Computed values

cubic Pt3Al was studied in PET-OMat-S (machine-learned potential), where its polycrystalline longitudinal sound velocity equals 4.362 km s⁻¹, its transverse acoustic velocity vT in polycrystalline form equals 2.152 km s⁻¹ and its Debye temperature from elastic wave velocities equals 291.4 K.